Simulation summary

Calculations on hexagonal Fe1 Pd1 (10-10) (P63/mmc, #194) (thickness t = 9.3 Å) with DFT (PBEsol) yield a DOS within ~0.2 eV of EF of 0.820 states/eV per atom, a spin polarization near the Fermi level of -63.78 % and a maximum spin magnetic moment on a single atom of 2.948 Bohr magnetons.